Computed values

| compound | symmetry | functional | ΔH_mix relative to TaMo₂ReSe₈ (Pmm2) and TaW₂ReSe₈ (Pmm2) [meV/atom] | νH |
|---|---|---|---|---|
| TaMoWReSe8 | Pmm2 | r²SCAN+D3(BJ) | 1.351 | 0.216 |